Calculated properties

Within revTPSS, trigonal Ir2Cu3Al3 (space group P3m1, no. 156) (+1.5% biaxial strain in the (0001) plane, other dimensions held) is found to have an average DOS within approximately ±0.2 eV of the Fermi level of 0.318 states/eV per atom.
orthorhombic Sn3SiC (space group Ima2, no. 46) (at 1 GPa) was studied in MS0 (remark: doubtful), where its average DOS within approximately ±0.2 eV of the Fermi level equals 0.292 states/eV per atom.
rhombohedral Ta2In2C (space group R-3m, no. 166) (on the lattice of Zr2In2C) was studied in DFT-HSE06, where its average DOS within approximately ±0.2 eV of the Fermi level equals 0.309 states/eV per atom.
tetragonal Hf4CuAl (space group P4/mmm, no. 123) was studied in revTPSS, where its average DOS within approximately ±0.2 eV of the Fermi level equals 0.761 states/eV per atom.